Simulation summary

Formula	Space group	System	Method	Remark	Result
La2RhNiB2N2	P-4m2	neutral missing N atom, periodic cell with 32 atoms	r2SCAN meta-GGA	-	mean outward NN displacement Δr around the defect 0.271 angstrom; displacement d_max of the most displaced host atom 0.271 angstrom
ZnGa4As4S	R3m	(11-20) surface, 6.0 Å film	HISS+SOC	-	ionisation energy 5.78 eV
InAl4P2As3	Cm	(010) surface, slab thickness = 8.0 Å	SCAN+rVV10	doubtful: it includes the strain energy of another functional's geometry	γ_surf 0.94 J/m²
Zn2SnSiAs4	I-42m	(100) surface, slab thickness = 5.7 Å	HISS	-	CBM depth below vacuum 4.93 eV
EuZnSbF	P4/nmm	(100) surface, slab thickness = 8.5 Å	DFT (PBEsol)	-	mean nearest-neighbour distance 2.504 angstrom; vertical distance between the film's topmost and bottommost nuclei 6.871 angstrom; min. internuclear distance 2.315 angstrom
MgIrZn	I4mm	(110) surface, 17.8 Å film	HSE06 hybrid DFT	doubtful: it includes the strain energy of another functional's geometry	γ_surf 1.65 J/m²
HfMoSi4 (hafnium molybdenum silicide)	P4/mmm	(110) surface, slab thickness = 4.5 Å	HSE06 hybrid DFT	-	E_vac − EF 4.09 eV
InGaSb2 (indium gallium antimonide)	C222	Si replacing In, sublattice concentration 1/8	DFT (PBEsol)	-	ΔE_sub 0.75 eV
intermetallic LuTi2Ir2	Fmmm	-	r2SCAN meta-GGA	-	compression modulus 160 GPa
Ta6AlGe (tantalum aluminum germanide)	Pm-3	In replacing Ge, sublattice concentration 1/4	r2SCAN meta-GGA	-	cell length a 5.185 angstrom; ⟨dNN⟩ (dopant site, 12-fold coordination) 2.986 angstrom; change in average atomic volume 1.299 %
CaZn3Ge2 (calcium zinc germanide)	C2/m	(110) surface, slab thickness = 7.8 Å	r2SCAN-L	-	E_vac − EF 3.18 eV
La3Ag4Sn2Ge2 (lanthanum silver tin germanide)	C2/m	(110) surface, slab thickness = 6.5 Å	HSE06 hybrid DFT	-	theoretical electronic band gap 0.00 eV
SnTe5 (tin telluride)	-	(100) surface slab, thickness ≈ 11 Å, Se substituted for the outermost Te	SOGGA	-	E_vac − EF 5.37 eV
Ni2GaP	-	(010) film, about 8 Å thick (on the ordered crystal's own axes), with As for the outermost P	DFT-LDA	-	mean density of states in a window of roughly ±0.2 eV centred on EF 0.520 states/eV per atom
Cs2Rb2AsI	Cm	-	DFT (PBEsol)	-	ΔH_mix relative to Cs4AsI (R-3m) and Rb4AsI (R-3m) 4.545 meV per atom
TaWO4 (tantalum tungsten oxide)	Pmn21	(100) surface, slab thickness = 6.9 Å	HSE06 hybrid DFT	doubtful: it includes the strain energy of another functional's geometry	γ_surf 1.25 J/m²